Simulation summary

Within r²SCAN+rVV10, Mg5Bi2Sb8 [I4122] is found to have a crystal density of 5.38 g/cm3, an energy above the lowest-energy combination of other phases of 67 meV atom⁻¹ and a cohesive energy Ec of 2.65 eV atom⁻¹.

Within strained cells' stresses (r²SCAN), AgCu2Sc3Se6 [P31m, No. 157] (temperature: 900, bands: hse06, carriers: electrons, doping: 19) is found to have an AMSET input longitudinal modulus of 104 GPa.

AuInSn2Te8Zn2 [C2/m, No. 12] was studied in Boltzmann equation in r²SCAN+rVV10, where its mean relative phonon linewidth at 300 K (BTE, r2SCAN) equals 11.77 %.

B8Os3V [P63/mmc, No. 194] was studied in r2SCAN, where its atomic volume equals 8.8 A^3/atom.

Within r²SCAN+U, B4Mg3Mn5O16 [P1, No. 1] is found to have an atomic volume of 9.9 A^3/atom.

Within r2SCAN, a BNb2(100) slab [P42/mnm, No. 136] is found to have a surface energy of 2.67 J m-2.

Within r2SCAN, Ta10Ga5GeC2 [Pmma] is found to have a total magnetic moment per atom of 0.00 μB/atom.

Within HSE06, MgO5Sn2 [Cmcm, No. 63] is found to have a theoretical minimum direct band gap of 3.84 eV, a crystal density of 5.49 g/cm3 and an energy above the lowest-energy combination of other phases of 46 meV atom⁻¹.

Within r2SCAN, cubic BaZrO3 [Pm-3m] is found to have a static dielectric constant ε0 of 54.3. In experiments on it, the static permittivity is 39.

Within r²SCAN+rVV10, La4O10 [C2/m, No. 12] is found to have a modulus of rigidity (G) of 27 GPa and an E-modulus of 75 GPa.

GaAlP2 [P63mc] was studied in G0W0 from r²SCAN, where its theoretical difference between the direct and fundamental G0W0 band gaps without excitonic effects equals 0.05 eV.

AgSbTe3 [R-3m, No. 166] was studied in r²SCAN+D4, where its incompressibility equals 54 GPa.

Within r2SCAN, Bi2InO5 [Pnma, No. 62] is found to have a crystal density of 8.56 g/cm3, an energy above the lowest-energy combination of other phases of 97 meV atom⁻¹, a cohesive energy Ec of 3.95 eV atom⁻¹ and a DOS at the Fermi level of 0.18 per eV per atom.

BaO7P2Pd [Pnma, No. 62] was studied in r²SCAN+rVV10, where its incompressibility equals 76 GPa.

Within PBEsol, an Al2Co(331) slab [Fm-3m, No. 225] (treated as non-magnetic) is found to have a surface energy of 1.74 J m-2.

InO4ScSr [Pmc21, No. 26] was studied in r2SCAN, where its atomic volume equals 12.9 A^3/atom.

BiNiO4 [I41md, No. 109] was studied in r²SCAN+U (remark: without scattering by spins), where its BTE-calculated LTC along the a axis at 300 K using r2SCAN+U equals 6.53 W/mK, its lattice thermal conductivity along the b axis at 300 K (BTE, r2SCAN+U) equals 6.53 W/mK, its phonon thermal conductivity in the c direction at 300 K from the BTE with r2SCAN+U force constants equals 10.17 W/mK, its r2SCAN+U Boltzmann-transport lattice thermal conductivity κl along the highest-κ direction at 300 K equals 10.17 W/mK and its κl,avg (300 K, isotopically pure, BTE, r²SCAN+U) equals 7.78 W/mK.

O9Pb3W2 [C2, No. 5] was studied in r²SCANh, where its atomic volume equals 14.5 A^3/atom.

Within r²SCAN+rVV10, CdIn2P4Sn [I-4, No. 82] is found to have a crystal density of 4.79 g/cm3, an energy above the lowest-energy combination of other phases of 7 meV atom⁻¹ and a cohesive energy Ec of 3.29 eV atom⁻¹.

Within r2SCAN, As2Ni4Sc [P42/mnm, No. 136] is found to have a resistivity ρ at 300 K of 35.8 uOhm cm.

Al2CSi [R3m, No. 160] was studied in r2SCAN, where its theoretical band gap equals 0.00 eV.

AlSiY2 [Amm2, No. 38] was studied in PBEsol, where its incompressibility equals 81 GPa.

Within r2SCAN, NbW2 [I4/mmm] is found to have an incompressibility of 267 GPa.

GaPHI [P3m1] was studied in HSE06, where its theoretical band gap equals 1.36 eV.